compound  symmetry  system  functional  remark  result
Ga<sub>2</sub>AlP<sub>3</sub>  Cmc2<sub>1</sub>  under biaxial strain of +2.4% in the (100) plane, other dimensions fixed  revPBE  -  hole effective mass (harmonic mean over directions) 0.306 m0
Al<sub>5</sub>GaN<sub>6</sub>  P31m  -  LDA  -  hole effective mass (harmonic mean over directions) 0.658 m0
MgSnBr<sub>6</sub>  -  isolated sheet  PBE  doubtful  hole effective mass (harmonic mean over directions) 2.458 m0
Sn3GeO4  C2/m  -  rev-vdW-DF2  -  hole effective mass (harmonic mean over directions) 2.547 m0
rutile SnO<sub>2</sub>  -  -1% uniaxial strain parallel to [100]  PBEsol  -  hole effective mass (harmonic mean over directions) 1.473 m0; E(ε) − E(0) 0.477 meV atom⁻¹; applied uniaxial stress (σ > 0 for tension) -0.999 GPa
ordered Ti<sub>0.5</sub>Hf<sub>0.5</sub>O<sub>2</sub>  Cmmm  +1.6% (001) biaxial strain  PBEsol  -  hole effective mass (harmonic mean over directions) 2.336 m0; E(ε) − E(0) 6.402 meV atom⁻¹; average in-plane stress (tensile positive) 5.752 GPa
In<sub>3</sub>AlB<sub>2</sub>N<sub>6</sub>  Cm  at 10 GPa  PBEsol  -  hole effective mass (harmonic mean over directions) 0.464 m0
ordered Rb<sub>0.5</sub>Na<sub>1.5</sub>O  P6/mmm  -  r2SCAN+D3(BJ)  doubtful: the gap is so narrow that the bands may be inverted  hole effective mass (harmonic mean over directions) 0.887 m0
ordered AlSe<sub>0.5</sub>S<sub>0.5</sub>  P3m1  -  r2SCAN+D3(BJ)  -  hole effective mass (harmonic mean over directions) 0.599 m0
MgSc<sub>2</sub>SnO<sub>6</sub>  Imm2  -  LAK  -  hole effective mass (harmonic mean over directions) 1.334 m0
Ca<sub>2</sub>CdSnF<sub>8</sub>  P4mm  -  PBE+D3(BJ)  -  hole effective mass (harmonic mean over directions) 3.247 m0
ZrPCl  P3m1  -  LDA  doubtful  hole effective mass (harmonic mean over directions) 1.209 m0
AgLi<sub>6</sub>BiO<sub>6</sub>  R-3m  -  revPBE+D3(BJ)  -  hole effective mass (harmonic mean over directions) 1.782 m0
GeSi13  R3  -  GFN1-xTB (tight binding)  -  hole effective mass (harmonic mean over directions) 0.285 m0; Hill shear modulus 45.80 GPa; polycrystalline Young's modulus (Hill) 116.0 GPa; stiffness matrix element C11 150.4 GPa; stiffness matrix element C12 52.77 GPa
ordered GaSe<sub>0.25</sub>S<sub>0.75</sub>  P-6m2  -  PBE+D3(BJ)  -  hole effective mass (harmonic mean over directions) 0.355 m0; ΔE relative to the P3m1 configuration 0.018 meV atom⁻¹
BiNbCl8  C2/m  -  PBE  doubtful  hole effective mass (harmonic mean over directions) 0.556 m0
Ba<sub>3</sub>SnI<sub>8</sub>  P3m1  -  rev-vdW-DF2  -  hole effective mass (harmonic mean over directions) 2.063 m0
CaCl2-type CaBr<sub>2</sub>  Pnnm  +0.5% uniaxial strain parallel to [010]  PBEsol  -  hole effective mass (harmonic mean over directions) 0.868 m0; E(ε) − E(0) 0.034 meV atom⁻¹; applied uniaxial stress (σ > 0 for tension) 0.079 GPa
Sc<sub>2</sub>Ge<sub>2</sub>Se<sub>5</sub>  P-3m1  -  rVV10  -  hole effective mass (harmonic mean over directions) 0.629 m0; Hill shear modulus 22.67 GPa; polycrystalline Young's modulus (Hill) 57.72 GPa; stiffness matrix element C11 94.02 GPa; stiffness matrix element C12 27.24 GPa
ordered MoS<sub>1.25</sub>Se<sub>0.75</sub>  P3m1  -2.4% (0001) biaxial strain  PBE+D3(BJ)  -  hole effective mass (harmonic mean over directions) 1.278 m0; E(ε) − E(0) 18.23 meV atom⁻¹; average in-plane stress (tensile positive) -6.772 GPa
AlIn<sub>2</sub>GaN<sub>4</sub>  Cm  shear strain of +1.5% between the [010] and [100] directions  PBE  -  hole effective mass (harmonic mean over directions) 0.267 m0; E(ε) − E(0) 0.656 meV atom⁻¹; shear stress τ 1.041 GPa
Mg2IBr3  -  sheet  PBEsol  -  hole effective mass (harmonic mean over directions) 0.542 m0; mean 2D Young's modulus 26.45 N/m
GaAl3O6  R3  +2.4% biaxial strain in the (0001) plane  PBE  doubtful  hole effective mass (harmonic mean over directions) 0.956 m0
InSbSe<sub>3</sub>  -  isolated sheet  PBE  -  hole effective mass (harmonic mean over directions) 0.389 m0